Computed values

According to DFT (r2SCAN), Ta2Co5NiAl4 [I4/mmm] has a formation energy per atom of -0.41 eV/atom.
At the DFT (PBEsol) level, La₂W₃O₁₂ [C2/c] shows a formation energy per atom of -2.70 eV/atom. In experiments on La2W3O12 (C2/c), the formation enthalpy is -4540 kJ/mol.
According to r2SCAN+D3(BJ), a 2D form of ZrSnSe₄ [P2/c] (number of layers: 1) has a formation energy per atom of -0.87 eV/atom.
At the WC level, Co₆CuAg [Pmm2] (remark: doubtful: it includes the strain energy of another functional's geometry) shows a formation energy per atom of 0.25 eV/atom.
According to MS1, Hf2SeSTe2 [C2/m] (remark: doubtful: it includes the strain energy of another functional's geometry) has a formation energy per atom of -1.14 eV/atom.
At the PET-MAD-S 1.6 (machine-learned potential) level, Ba₂GeP₂ [P2₁/c] shows a formation energy per atom of -1.05 eV/atom.
At the r2SCAN+SOC level, Ag₃Cu [P4/nmm] (remark: doubtful: it includes the strain energy of another functional's geometry) shows a formation energy per atom of 0.04 eV/atom.
At the DFT (PBEsol) level, CrW₅Os₂S₈ [P1] shows a formation energy per atom of -0.31 eV/atom.